First-principles data

With r2SCAN+rVV10, we obtain for the reaction La* + 3 F* + Hdmae(g) → La vacancy + LaF2(dmae)(g) + HF(g) (dmae = 2-dimethylaminoethoxide) at a top La atom (originally bonded to 9 F) on LaF3(0001) (1.33 nm² cell) (remark: this method missed its lab check on which materials etch) an overall reaction energy per removed atom of 6.30 eV. With HSE06-D3(BJ)//r2SCAN+rVV10, we obtain for the reaction Cu* + 2 Cl* + CH3CN(g) → Cu vacancy + CuCl2(CH3CN)(g) at a top Cu atom (originally bonded to 4 Cl) on CuCl2 (001) surface (lateral cell area of 1.67 nm²) (remark: not checked against measurements; a lower magnetic state may exist; its electronic state is in doubt) an overall reaction energy per removed atom of 2.73 eV. Calculations on the reaction Zr* + 4 F* + 2 CH4(g) → Zr vacancy + ZrF2(CH3)2(g) + 2 HF(g) at a top Zr atom (originally bonded to 6 F) on amorphous ZrF4 (lateral cell area of 1.39 nm²) with ωB97M-V//r2SCAN+rVV10 (remark: r2SCAN+rVV10 missed its lab check on which materials etch; one site of one small amorphous model) yield an overall reaction energy per removed atom of 7.74 eV. With RPBE//r2SCAN+rVV10, we obtain for the reaction Sc* + 3 F* + 3 HCOOH(g) → Sc vacancy + Sc(HCOO)3(g) + 3 HF(g) at a top Sc atom (originally bonded to 5 F) on ScF3(100), fivefold site (lateral cell area of 1.62 nm²) (remark: r2SCAN+rVV10 missed its lab check on which materials etch; the vacancy's form may be peculiar to r2SCAN+rVV10) an overall reaction energy per removed atom of 4.89 eV. Calculations on the etch reaction TiO2(s) + 4 HCOOH(g) → Ti(HCOO)4(g) + 2 H2O(g) of bulk crystalline TiO2 (P42/mnm) with r2SCAN+rVV10 yield an overall reaction energy per removed atom of 0.74 eV. Calculations on the reaction Hf* + 4 Cl* + 4 HCOOH(g) → Hf vacancy + Hf(HCOO)4(g) + 4 HCl(g) at a top Hf atom (originally bonded to 4 O and 3 Cl) on chlorinated monoclinic HfO2(-111) surface at a Cl coverage of 9.2 nm⁻² (lateral cell area of 1.31 nm²) with RPBE//r2SCAN+rVV10 (remark: r2SCAN+rVV10 missed its lab check on which materials etch; includes the strain of a crowded layer; may include a rearrangement of the surface) yield an overall reaction energy per removed atom of -1.63 eV. With RPBE//r2SCAN+rVV10, we obtain for the reaction Cu* + HCOOH(g) → Cu(HCOO)(g) + 0.5 H2(g) at the added Cu atom (originally bonded to 3 Cu) on Cu(111) + adatom (lateral cell area of 1.37 nm²) (remark: not checked against measurements) an overall reaction energy per removed atom of 1.65 eV. Calculations on the etch reaction ZrF4(s) + 2 CH4(g) → ZrF2(CH3)2(g) + 2 HF(g) of bulk crystalline ZrF4 (C2/c) with ωB97M-V//r2SCAN+rVV10 (remark: only r2SCAN+rVV10 has a lab check's verdict) yield an overall reaction energy per removed atom of 7.38 eV. With RPBE//r2SCAN+rVV10, we obtain for the reaction In* + 3 HCl(g) + 2 CO(g) → In vacancy holding 3 H + InCl3(CO)2(g) at a top In atom (originally bonded to 5 O) on bare (111) facet of bixbyite-structured In2O3 (lateral cell area of 1.78 nm²) (remark: not checked against measurements) an overall reaction energy per removed atom of -1.79 eV. Calculations on the reaction Al* + 3 F* + 3 HI(g) → Al vacancy + AlI3(g) + 3 HF(g) at a top Al atom (originally bonded to 3 O and 3 F) on fluorinated α-Al2O3(0001), with 15.3 F per nm² (1.37 nm² cell) with rev-vdW-DF2//r2SCAN+rVV10 (remark: r2SCAN+rVV10 missed its lab check on which materials etch) yield an overall reaction energy per removed atom of 5.02 eV. Calculations on the reaction Mg* + 2 HCl(g) + 2 CO(g) → Mg vacancy holding 2 H + MgCl2(CO)2(g) at a top Mg atom (originally bonded to 5 O) on bare MgO(100) (1.41 nm² cell) with HSE06-D3(BJ)//r2SCAN+rVV10 (remark: not checked against measurements) yield an overall reaction energy per removed atom of 0.41 eV. With ωB97M-V//r2SCAN+rVV10, we obtain for the reaction Al* + 3 F* + TMEDA(g) → Al vacancy + AlF3(TMEDA)(g) (TMEDA = tetramethylethylenediamine) at a top Al atom (originally bonded to 5 F) on α-AlF3(01-12), five-coordinated site (lateral cell area of 1.92 nm²) (remark: not checked against measurements) an overall reaction energy per removed atom of 3.22 eV. With r2SCAN+rVV10, we obtain for the reaction Hf* + 4 F* + 2 SiBr4(g) → Hf vacancy + HfF2Br2(g) + 2 SiFBr3(g) at a top Hf atom (originally bonded to 6 F) on amorphous HfF4 (lateral cell area of 1.39 nm²) (remark: this method missed its lab check on which materials etch; one site of one small amorphous model) an overall reaction energy per removed atom of 2.26 eV. With RPBE//r2SCAN+rVV10, we obtain for the reaction Sn* + 4 F* + 3 Sn(acac)2(g) → Sn vacancy + SnF(acac)3(g) + 3 SnF(acac)(g) at a top Sn atom (originally bonded to 5 O and 1 F) on fluorinated rutile SnO2(110), with 9.3 F per nm² (1.29 nm² cell) (remark: r2SCAN+rVV10 missed its lab check on which materials etch; sensitive to the slab's thickness) an overall reaction energy per removed atom of 1.83 eV. With rev-vdW-DF2//r2SCAN+rVV10, we obtain for the etch reaction LaCl3(s) + Hhfac(g) → LaCl2(hfac)(g) + HCl(g) of bulk crystalline LaCl3 (P63/m) (remark: only r2SCAN+rVV10 has a lab check's verdict) an overall reaction energy per removed atom of 2.63 eV. Calculations on the etch reaction NiCl2(s) + CH3COOH(g) → NiCl(CH3COO)(g) + HCl(g) of bulk NiCl2 (R-3m) with ωB97M-V//r2SCAN+rVV10 (remark: only r2SCAN+rVV10 has a lab check's verdict) yield an overall reaction energy per removed atom of 2.73 eV.